First-principles data

LaYAs2Te2 (space group P21/m), 2 + 2 superlattice by r2SCAN => avg. distance from Y to its 9 NNs 3.178 angstrom, avg. distance from La to its 9 NNs 3.260 angstrom